PET-MAD-S 1.6 (machine-learned potential) run on Sc2Bi2Te3 in R-3m, No. 166 (remark: doubtful: it includes the strain energy of another functional's geometry) finished: formation energy = -0.28 eV per atom